Calculated properties

Compound & Symmetry & System & Method & Remark & Result & lab value \\
\hline
tetragonal K$_{5}$Sr$_{2}$P$_{3}$ & I4/mmm & - & DFT (PBEsol) & - & average electron effective mass 0.19 m₀ & - \\
hexagonal WSTe & P$\bar{6}$m2 & neutral W vacancy (next to 6 Te), 36 atoms per supercell, pure elements as reference & MACE-MPA-0 (machine-learned potential) & doubtful: it includes the strain energy of another functional's geometry & E$_{f}$ 0.94 eV & - \\
2H-LaBr2 & P63/mmc & sheet, 1 layer & DFT (LDA) & - & DOS within ~0.2 eV of E$_{F}$ 1.466 states/eV per atom & - \\
monoclinic Sb$_{4}$Se$_{3}$TeS$_{2}$ & Cm & - & PBE+D3(BJ) & - & hole effective mass (harmonic mean over directions) 0.223 m₀; Sb$_{4}$Se$_{3}$Te$_{3}$–Sb$_{4}$Se$_{3}$S$_{3}$ mixing energy (P$\bar{1}$ endmembers as reference) -13.88 meV per atom & - \\
tetragonal Hf$_{2}$GeSiO$_{8}$ & I$\bar{4}$ & neutral F at an interstitial site, 24 atoms per supercell, pure elements as reference & DFT (PBEsol) & - & E$_{f}$ 1.82 eV & - \\
hexagonal AgAl(11$\bar{2}$0) & P$\bar{6}$m2 & slab thickness = 5.9 Å & DFT (LDA) & - & electron work function 4.33 eV & - \\
orthorhombic MnFe$_{2}$Al & Immm & Al-site Pb, +0.75% equibiaxial strain in (100) ∥ cubic {110}, replacing 1 in every 8 & MACE-MPA-0+D3(BJ) (machine-learned potential) & - & substitution energy 3.06 eV & - \\
monoclinic Zn$_{7}$CdS$_{4}$Se$_{3}$Te & Pm & - & DFT (PBEsol) & doubtful: it includes the strain energy of another functional's geometry & enthalpy of formation -0.61 eV/atom & - \\
wurtzite MgO & P63mc & - & hybrid DFT (HSE06) & - & theoretical band gap E$_{g}$ 5.09 eV & MgO (Fm-3m): band gap = 7.8 eV (direct) \\
rhombohedral Zn$_{2}$SnGeO$_{6}$ & R3 & Zn-site Ga (3-fold site), 1 out of 8 & DFT (LDA) & - & substitution energy 0.39 eV & - \\
SnTe$_{5}$ & - & atomically thin sheet & hybrid DFT (HSE06) & - & theoretical band gap E$_{g}$ 0.00 eV & - \\
orthorhombic TaWN$_{2}$ & Pmm2 & neutral Ta vacancy, simulation box of 32 atoms & DFT (r2SCAN) & - & average outward breathing displacement of the defect's nearest neighbours 0.071 angstrom; maximum atomic displacement in the host lattice 0.105 angstrom & - \\